* a regular O atom near the interface of amorphous SiO2 on amorphous InGaZnO4 (model 2), 2.9 Å into the amorphous SiO2 from interface 1, total charge +1, reaction: O-H → H on another O, sought towards the channel's middle: hybrid DFT (HSE06) (remark: one path at one site in one model; may include a change elsewhere in the stack; not checked against measurements) reaction energy (final less initial state) -2.21 eV
* an As dangling bond (backed by two Ga and one As) near the interface of Al2O3 on As-terminated GaAs(001), 1.2 Å into the GaAs from interface 1, the upper As-terminated (001) face of GaAs against Al2O3, total charge 0, reaction: As• + H2 → As-H + H: r²SCAN+rVV10 (remark: one path at one site in one model; the released atom ends up bonded, not free; not checked against measurements) reaction energy (final less initial state) 0.25 eV
* near-interface Si dangling bond with two O and one Si back-bonds at SiO$_{2}$ on Si(001) (model 2), 0.9 Å into the amorphous SiO2 from interface 1, total charge -1, reaction: Si-H + H in a bond of the channel → bare Si + H2: hybrid DFT (HSE06) (remark: one path at one site in one model; the bonds that change differ from those named; an end point may not be fully relaxed; the path dips below its end; this method missed its lab check) reaction energy (final less initial state) 0.86 eV
* Si dangling orbital (•Si≡Ge2O) in the near-interface region of HfO$_{2}$/SiO$_{2}$ on (001)-oriented Si$_{0.75}$Ge$_{0.25}$ strained to the Si lattice, 0.4 Å into the Si0.75Ge0.25 from interface 4, the lower (001) face of Si0.75Ge0.25 against SiO2, total charge 0, reaction: among the atoms of Si-H + HCl, a step that breaks Si-H, O-H and Hf-Cl and forms Si-Cl and H-H: hybrid DFT (HSE06) (remark: one path at one site in one model; the products have a lower arrangement; not checked against measurements) reaction energy (final less initial state) 1.20 eV
* O vacancy close to the interface between Al$_{2}$O$_{3}$ and the cation-terminated (001) surface of In$_{0.5}$Ga$_{0.5}$As, 2.0 Å into the amorphous Al2O3 from interface 1, the upper cation-terminated (001) face of In0.5Ga0.5As against Al2O3, total charge +1, reaction: H in the O vacancy → the vacancy + H on a nearby anion: hybrid DFT (HSE06) (remark: one path at one site in one model; the reactants have a lower arrangement; the products have a lower arrangement; not checked against measurements) reaction energy (final less initial state) 0.37 eV
* threefold-coordinated C atom (Si_3≡C•) near the interface of SiO$_{2}$ on polar 4H-SiC faces, 0.8 Å into the 4H-SiC from interface 2, the C face, (000-1), of 4H-SiC against SiO2, total charge -1, reaction: C-H + H in a bond of the channel → bare C + H2: HISS (remark: one path at one site in one model; the bonds that change differ from those named; an end point may not be fully relaxed; the path dips below its end; the reactants have a lower arrangement; the same calculation in HSE06 missed its lab check) reaction energy (final less initial state) -2.26 eV
* Ge dangling bond back-bonded to three Ge atoms near the GeO$_{2}$/Ge(001) interface, 1.5 Å into the Ge from interface 2, total charge 0, reaction: Ge-H → bare Ge + H in a nearby bond: hybrid DFT (HSE06) (remark: one path at one site in one model; may include a change elsewhere in the stack; the products have a lower arrangement; not checked against measurements) reaction energy (final less initial state) 1.27 eV
* O vacancy near the amorphous HfO$_{2}$/amorphous InGaZnO$_{4}$ interface, 2.0 Å into the amorphous InGaZnO4 from interface 2, total charge +2, reaction: H in the O vacancy + H on a nearby anion → the vacancy + H2: hybrid DFT (HSE06) (remark: one path at one site in one model; an end point may not be fully relaxed; may include a change elsewhere in the stack; the path dips below its start; not checked against measurements) reaction energy (final less initial state) 0.40 eV